{"formula": "zinc-blende AlAs", "sg": "F-43m", "case": "interstitial H, charge state -1, free-carrier scattering neglected", "xc": "PBEsol (partly with r2SCAN force constants) + T-matrix and Boltzmann transport", "remark": "the same calculation in r2SCAN missed its lab check on dopants that give free carriers; the defect's scattering is probably a little low", "threshold defect concentration (lowering the lattice thermal conductivity at 300 K by 10%) [cm⁻³]": 5e+18, "threshold defect concentration (lowering the lattice thermal conductivity at 300 K by 50%) [cm⁻³]": 7.7e+19}
{"formula": "3C-SiC", "sg": "F-43m", "case": "Ge replacing C, q = +2, 2 unpaired spins, without phonon-carrier scattering", "xc": "r2SCAN + T-matrix and Boltzmann transport", "remark": "this method missed its lab check on dopants that give free carriers; the defect's scattering is probably a little low; leaves out scattering by the defect's spin or reorientation; may not be converged in the phonon mesh; rough, as its electronic state depends on the k-points", "threshold defect concentration (lowering the lattice thermal conductivity at 300 K by 10%) [cm⁻³]": 1.7e+18, "threshold defect concentration (lowering the lattice thermal conductivity at 300 K by 50%) [cm⁻³]": 4.4e+19}